DFT results

Within GGA-PBEsol, N<sub>2</sub>NbV in No. 44 is found to have a density of states within about 0.2 eV of the Fermi level of 0.151 states/eV per atom and a mean Fermi velocity of 2.662 10⁵ m/s.
Within AM05, Au<sub>3</sub>Mg in No. 221 is found to have a density of states within about 0.2 eV of the Fermi level of 0.298 states/eV per atom.
Within DFT-LDA, ordered TiGa<sub>0.5</sub>Al<sub>0.5</sub> in No. 123 is found to have a density of states within about 0.2 eV of the Fermi level of 0.821 states/eV per atom and a mean Fermi velocity of 3.477 10⁵ m/s.
Within PBEsol+D3, rock-salt GaP is found to have a density of states within about 0.2 eV of the Fermi level of 0.527 states/eV per atom and a mean Fermi velocity of 8.296 10⁵ m/s.
Within PBE+D3, Li3Ag3Sn2 in R3m is found to have a density of states within about 0.2 eV of the Fermi level of 0.250 states/eV per atom.
HfN<sub>3</sub>TiZr in No. 156 ((0001) in-plane biaxial strain of +1.5%) was studied in GGA-PBEsol (remark: doubtful: the k-mesh, or the interpolation on it, may be too coarse), where its density of states within about 0.2 eV of the Fermi level equals 0.348 states/eV per atom.
Within GGA-PBEsol, Cu<sub>2</sub>NiSn in No. 38 (ε<sub>biax</sub> = +2% in the (001) plane, all other strains zero) is found to have a density of states within about 0.2 eV of the Fermi level of 0.450 states/eV per atom, an energy relative to the unstrained cell of 10.04 meV/atom and a mean in-plane stress, positive in tension of 5.974 GPa.
Within GGA-PBEsol, FeCo2Si in Fm-3m (+1% biaxial strain in the (001) plane, other dimensions held) (remark: doubtful) is found to have a density of states within about 0.2 eV of the Fermi level of 0.837 states/eV per atom and a spin polarisation near the Fermi level of -55.10 %.
TaMoN2 in P-6m2 was studied in DFT-LDA, where its density of states within about 0.2 eV of the Fermi level equals 0.513 states/eV per atom and its mean Fermi velocity equals 3.585 10⁵ m/s.
hexagonal close-packed Mg ((10-10) in-plane biaxial strain of -1.5%) was studied in GGA-PBE, where its density of states within about 0.2 eV of the Fermi level equals 0.387 states/eV per atom, its energy relative to the unstrained cell equals 2.692 meV/atom and its mean in-plane stress, positive in tension equals -1.204 GPa.
Within PBE+D3(BJ), BiNbSe<sub>4</sub> in No. 10 ((100) in-plane biaxial strain of +1.5%) is found to have a density of states within about 0.2 eV of the Fermi level of 0.208 states/eV per atom, an energy relative to the unstrained cell of 3.730 meV/atom and a mean in-plane stress, positive in tension of 1.640 GPa.
Within GGA-PBEsol, Sn3Si in P3m1 is found to have a density of states within about 0.2 eV of the Fermi level of 0.099 states/eV per atom.